First-principles data

| compound | symmetry | system | theory | remark | result |
|---|---|---|---|---|---|
| Lu6WO12 | R-3 | neutral O vacancy, site 18f at 0.03 0.18 0.89, O-rich | DFT (r2SCAN) | - | unrelaxed E_form 6.64 eV; change in total magnetic moment 0.0 Bohr magnetons |
| tetragonal LaCu4P3 | P4/nmm | neutral phosphorus vacancy defect, 2c site (0.25, 0.25, 0.47), under P-rich conditions | DFT (r2SCAN) | ends as Cu on P's site beside a vacancy of Cu | unrelaxed E_form 2.35 eV; change in total magnetic moment 0.0 Bohr magnetons |
| n = 3 Ruddlesden-Popper Ca4Ti3O10 | - | neutral calcium vacancy defect, 8c site (0.01, 0.54, 0.79), under Ca-rich conditions | DFT (r2SCAN) | - | unrelaxed E_form 10.49 eV |
| orthorhombic La4Ni3O10 | Cmce | neutral oxygen vacancy defect, Wyckoff position 8f (0, 0.07, 0.94), in the O-rich limit | r2SCAN+U | - | unrelaxed E_form 3.32 eV; change in total magnetic moment 2 Bohr magnetons |
| monoclinic Gd2ZnO4 | C2/m | neutral gadolinium vacancy defect, 4i site at (0.11, 0, 0.45), Gd-rich conditions | DFT (r2SCAN) | - | unrelaxed E_form 14.75 eV; change in total magnetic moment 8 Bohr magnetons |
| tetragonal Ir5ZnIn2B2 | P4/mbm | neutral iridium vacancy defect, 2c site (0, 0.5, 0.5), under Ir-rich conditions | DFT (r2SCAN) | - | unrelaxed E_form 1.40 eV; change in total magnetic moment 0.0 Bohr magnetons |
| MgCu4Sn | F-43m | neutral Cu vacancy, Cu-rich | DFT (r2SCAN) | - | unrelaxed E_form 1.22 eV; change in total magnetic moment 0.0 Bohr magnetons |
| hexagonal LaPd2In | P6_3/mmc | neutral lanthanum vacancy defect, La-rich | DFT (r2SCAN) | - | unrelaxed E_form 4.07 eV; change in total magnetic moment 0.0 Bohr magnetons |
| rhombohedral GaMo4S8 | R3m | neutral gallium vacancy defect, Ga-rich | DFT (r2SCAN) | - | unrelaxed E_form 3.89 eV; change in total magnetic moment -3 Bohr magnetons |
| Zr5CuSn3 | P63/mcm | neutral Cu vacancy, Cu-rich | DFT (r2SCAN) | - | unrelaxed E_form 0.61 eV; change in total magnetic moment 0.0 Bohr magnetons |
| orthorhombic Li4GeO4 | Cmcm | neutral lithium vacancy defect, 8g site at (0.15, 0.27, 0.25), under Li-rich conditions | DFT (r2SCAN) | - | unrelaxed E_form 5.35 eV; change in total magnetic moment 1 Bohr magnetons |
| tetragonal MnPd12Ag3 | P4/mmm | neutral silver vacancy defect, 2g site at (0, 0, 0.25), under Ag-rich conditions | DFT (r2SCAN) | - | unrelaxed E_form 1.62 eV; change in total magnetic moment 0.5 Bohr magnetons |
| Y3Mg7Ru | P63/mmc | neutral Ru vacancy, Ru-rich | DFT (r2SCAN) | - | unrelaxed E_form 1.40 eV; change in total magnetic moment 0.0 Bohr magnetons |
| trirutile ZnTa2O6 | - | neutral oxygen vacancy defect, 4f site (0.31, 0.31, 0), under O-rich conditions | DFT (r2SCAN) | - | unrelaxed E_form 6.67 eV; change in total magnetic moment 0.0 Bohr magnetons |
| orthorhombic MoPt2 | Immm | neutral molybdenum vacancy defect, Mo-rich | DFT (r2SCAN) | - | unrelaxed E_form 2.51 eV |
| tetragonal Cu4O3 | I4_1/amd | neutral copper vacancy defect, 8d (0, 0, 0.5), Cu-rich chemical potentials | DFT (r2SCAN) | - | unrelaxed E_form 1.21 eV |